Computed values

Ta$_2$NbNi$_3$Al$_6$ (space group No. 8), neutral nickel vacancy defect (Vac$_{\mathrm{Ni}}$) (next to 4 Al, 3 Ni and 4 Ta), 36 atoms/cell / r2SCAN+SOC / density of states within about 0.4 eV of the Fermi level: 0.614 states/eV per atom
Ti$_3$Mo$_4$RuN$_8$ (space group No. 8), neutral nitrogen vacancy defect (Vac$_{\mathrm{N}}$) (site 3 of 8), 32 atoms/cell / HSE06 / density of states within about 0.4 eV of the Fermi level: 0.255 states/eV per atom
LuCuIn (space group P31m), Ca substituting for Lu, 1 in 9 / PBEsol / density of states within about 0.4 eV of the Fermi level: 0.427 states/eV per atom
ScNbAs (space group No. 129) / r2SCAN-L / density of states within about 0.4 eV of the Fermi level: 0.646 states/eV per atom